Computed values

In-Ga-Zn oxide (amorphous, 1:1:2 metal atomic ratio), Zn atom (bonded to 4 O; 3.57 Å from the defect) at interstitial H (charge -1; as a hydroxyl; nearest metals Zn at 2.4 Å, Zn at 2.5 Å, In at 2.7 Å, Zn at 2.8 Å and Zn at 3.3 Å) by HSE06 on r2SCAN geometries (remark: such values missed their lab check; a learned potential made the glass; metals trap two of the electrons, and in HSE06 such forms are almost never as stable as charge +1; includes a lasting rearrangement of the glass) → ⁶⁷Zn C_Q 18.2 MHz